Computed values

Q: What does r²SCAN-D4//ωB97X-D3(BJ) give for the gas-phase dissociative electron attachment e⁻ + (CF3)2CHOH → CF3CH(O)CF3 + H⁻ (parent molecule: hexafluoroisopropanol) (remark: not checked against measurements)?
A: The thermodynamic energy threshold E_thr at 0 K is 3.74 eV.

Q: What does r²SCAN + harmonic transition-state theory give for oxygen vacancy near the a-Al₂O₃/a-In₃GaZn₂O₈ interface (6.7 Å into the amorphous In3GaZn2O8 from interface 2, total charge +2, reaction: H in the O vacancy + H on a nearby anion → the vacancy + H2) (remark: one path at one site in one model; only H's modes are counted; no tunnelling; not checked against measurements)?
A: The hydrogen-to-deuterium isotope effect on the forward reaction rate at 125 °C is 2.9 and the hydrogen-to-deuterium isotope effect on the forward reaction rate at 400 °C is 2.1.

Q: What does rev-vdW-DF2 on r²SCAN+rVV10 geometries give for one Ne atom in a-AlN (remark: not checked against measurements; a learned potential made the glass)?
A: The median permeation activation energy EP (5 cells, maximum along the most favorable pathway through the glass, measured from the free gas) is 4.22 eV.

Task: estimate the PBEsol + Landauer transport result for the Σ75 (7-51)[11-2] symmetric tilt grain boundary in fcc Cu (remark: the same calculation in r2SCAN missed its lab check).
Answer: RA product 0.0888 fΩ m², mean electron reflectance 9.37 % and Landauer conductance per unit area 1.055 ×10¹⁵ S/m²

Task: estimate the r²SCAN on HSE06 geometries result for Co on Ga's site in beta-Ga2O3 [C2/m] (charge -1, spin 3/2, on the Ga site with 6 O at a mean 2.00 Å, about Cs symmetry, nucleus: Co with 6 O at 2.00 to 2.18 Å, part of the defect and with the most spin).
Answer: site spin magnetisation (Voronoi-cell integration) 2.680 electrons

Task: estimate the a mean-field microkinetic model on rev-vdW-DF2 (worse than guessing on published processes) result for the Rh(CH₂CHCH₂)(CO)₂/O₃ thermal ALD process for Rh on Rh(211) (doses: 10 Pa for 2 s then 100 Pa for 10 s, with 5 s purges) (remark: this model missed its lab check; every site acts as a step edge in the model; the precursor already loosens a ligand as it lands; the model has no sink for the precursor's carbon, so any that stays limits growth; no sign that the precursor is stable; saturation is unsure, as dense layers rebuild the surface; rests on which adsorbates are assumed to crowd each other; the precursor may go on decomposing, so the real window may end far lower; the film may be impure).
Answer: upper bound of the ALD temperature window, 50–400 °C scan 400 °C

Task: estimate the HSE06 result for a Si dangling bond (backed by two O and one Si) near the interface of SiO2 on Si0.75Ge0.25(110) strained to Si (1.4 Å into the amorphous SiO2 from interface 1, total charge 0, reaction: Si• + H2 → Si-H + H) (remark: one path at one site in one model; the released atom ends up bonded, not free; this method missed its lab check).
Answer: energy of the reaction-path starting point relative to the neutral dangling bond and H₂ at infinite separation 0.16 eV, ΔETS vs. DB⁰ + H₂(g) 1.02 eV, energy change from the isolated neutral dangling bond and gaseous H₂ to the final state 0.14 eV and ΔE_rxn (separated reactants → separated products) 0.73 eV

Q: What does r²SCAN+rVV10 give for anatase TiO2 with 1 Y for Ti and 1 Cl for O in 8 formula units (lowest arrangement found, stress-free, space group Cm, the ideal anatase cell's axes a ≤ b) (remark: not checked against measurements; functionals give different space groups; includes local shifts around the defects)?
A: The average polar displacement of Ti along a is 0.000 Å, the mean Ti polar displacement ⟨ub⟩ is 0.055 Å and the c component of the average Ti polar displacement is 0.014 Å.

Q: What does transition-state theory on r²SCAN+rVV10 give for the reaction Si-O + H2O → Si-OH + H-O of one molecule with one Si-O bond in Si₃₆F₈O₆₈ model of FSG (SiOF) containing 7 atom % F (for one 1.62 Å bond between the attacked Si (bound to 1 F, 3 O) and the leaving O (bound to 2 Si, bond angle 135°), selected for a low-energy transition state) (remark: not checked against measurements; the glass is a bond-switching model; may be several orders of magnitude too high; no tunnelling or back reaction)?
A: The log10(k/s⁻¹) at 25 °C, with the molecule already next to the bond is -4.6 and the log10 of the number of reactions per bond per second at 25 °C when equilibrated with the gas at 1 bar is -5.1.

Q: What does r2SCAN give for C at the Cu(111)/Ta-terminated rock-salt TaN(111) coincidence interface (most stable interstitial site, 0.72 nm² per solute atom, 13:9 coincidence of surface unit cells, 13.9° in-plane rotation, strain in TaN of -2.3% and -2.3%) (remark: not checked against measurements; an idealized interface, with no sites tried inside the TaN; the partner has distorted)?
A: The solute trapping energy relative to an interstitial site in bulk Cu, negative if trapped is -2.07 eV.

Q: What does r²SCAN with half a core hole give for an O atom (neighbours Ga at 1.97 Å (which has 5 O), In at 2.07 Å (5 O), In at 2.08 Å (5 O)) in amorphous InGaZnO₄ (pristine, quenched model 2, 1 eV broadening, energies calibrated against the measured ZnO peak) (remark: such values missed their lab check; a learned potential made the glass)?
A: The photon energy at which the O K-edge absorption cross section first reaches 0.25 Mb is 531.20 eV, the spectral centroid Ec of the oxygen K-edge absorption in the range 528 to 548 eV is 538.76 eV, the O K-edge XAS peak position (1st of 5 peaks) is 533.2 eV, the position of the 2nd of 5 oxygen K-edge absorption peaks is 534.5 eV, the O K-edge photoabsorption peak location (no. 3 of 5) is 535.7 eV and the O K-edge XAS peak position (4th of 5 peaks) is 541.0 eV.

Task: estimate the r²SCAN+rVV10 result for the band of the Ge-H stretch of GeH bonded to Ge and two Si (2 modes per cell) at the reacting site after the step Cl* + H* → HCl(g) (with one atom from each of two neighbouring top atoms that aren't dimerised (GeH-Cl and GeH-H); each site atom also has an outer H) on Si (001) (2×1 phase, H-capped elsewhere) (simulation cell of 2.4 nm²) (remark: the product may have lower forms).
Answer: avg. bond length (stretching bonds) 1.538 Å and k∥ (Cartesian, interatomic, along the bond) 15.2 eV/Å²